| formula | space group | theory | E_form [eV/atom] |
|---|---|---|---|
| tetragonal Hf2MoPt | P4/mmm, #123 | r²SCAN | -0.67 |